Simulation summary

(-111)-oriented monoclinic HfO2 after surface hydroxylation (2.3 × 10¹⁴ terminal and 2.3 × 10¹⁴ bridging OH groups/cm²), surface Hf atom (bonded to 5 O, and to O of the adsorbate; 1.6 Å below the adsorbate-free surface's top heavy atom) beside intact adsorbed CF3COOH, adsorbate coverage of 0.76 per nm² by HSE06 ΔSCF on r2SCAN+rVV10 geometries (remark: its lab check passed, but had no case like this; at best metastable, as a reacted form is lower; a bond of the surface opens; less sure for a transition metal in a compound) => Hf 4f7/2 CLS relative to the substrate component -0.03 eV